Calculated properties

1. Mg5SnO4(BO3)2 (#12): r2SCAN + spin-orbit coupling spin splitting ΔEVB 0.00 meV, spin-splitting coefficient αVB 0.00 eV Å, spin-splitting energy ΔE (CB) 0.00 meV, spin-splitting coefficient αCB 0.00 eV Å
2. Na5SbS4Cl2 (#38): r2SCAN + spin-orbit coupling spin splitting ΔEVB 0.00 meV, spin-splitting energy ΔE (CB) 0.00 meV
3. silicon(IV) oxide (SiO2) (#122): r2SCAN + spin-orbit coupling spin splitting ΔEVB 0.00 meV, spin-splitting energy ΔE (CB) 0.00 meV
4. Ga10Si2O19 (#36): r2SCAN + spin-orbit coupling spin splitting ΔEVB 0.00 meV, spin-splitting energy ΔE (CB) 0.00 meV